Calculated properties

compound & system & functional & remark & QTAIM charge of the V atom with the defect in the +4 charge state [e] & QTAIM charge of the V atom with the defect in the +2 charge state [e] \\
\hline
B-Nb$_{2}$O$_{5}$ & vanadium-for-niobium substitution & DFT-r2SCAN & this charge state isn't settled & 2.31 & 2.33 \\